Calculations on N incorporated on the O sublattice paired with Si incorporated on the Zr sublattice in m-O2Zr (charge 0, spin 1/2, on the O site with 4 Zr at a mean 2.21 Å, about C1 symmetry, nucleus: Zr with 6 O at 2.03 to 2.26 Å and 1 N at 2.46 Å, 2.46 Å from the atom with the most spin) with r²SCAN on HSE06 geometries (remark: this charge is never the stable one; the isotropic part is numerically unsure by about 3 MHz; the isotropic part lacks core polarization; in a test radical the isotropic part was over 25% off the all-electron value) yield an isotropic ⁹¹Zr hyperfine coupling a of -3.13 MHz.